First-principles data

| compound | system | theory | remark | result |
|---|---|---|---|---|
| reaction Ti(CH3CH(CH3)O)4(g) + 2/3 Si3H8(g) → TiSi2(s) + 4 CH3C(CH3)O(g) + 14/3 H2(g) | - | ωB97M(2) with measured sublimation enthalpies and rev-vdW-DF2's formation energy of the solid | the same calculation in ωB97M-V missed its lab check | reaction enthalpy at 298 K 4.15 eV |
| gas-phase ion-pair formation e⁻ + IrCp(PF3) → Ir(PF3)⁺ + Cp⁻ + e⁻ | - | r2SCAN-D4//ωB97X-D3(BJ) | not checked against measurements; a ground state's spin is unsure | reaction threshold energy from thermochemistry at 0 K 9.91 eV |
| isolated neutral O–Pd atom pair | lowest state found, referenced to the free atoms | scalar-relativistic ωB97M-V | not checked against measurements | interaction energy at a separation of 1.1 Å 24.97 eV; interaction energy at a separation of 1.2 Å 13.57 eV; interaction energy at a separation of 1.3 Å 6.622 eV; interaction energy at a separation of 1.4 Å 2.430 eV; interaction energy at a separation of 1.5 Å -0.009 eV; interaction energy at a separation of 1.6 Å -1.312 eV |
| CHNCH on Al/Ir-terminated IrAl(110) | - | r2SCAN+rVV10//rev-vdW-DF2 | the same calculation in rev-vdW-DF2 missed its lab check | ΔE_form with CH4, NH3 and H2 gases as the energy reference 3.29 eV |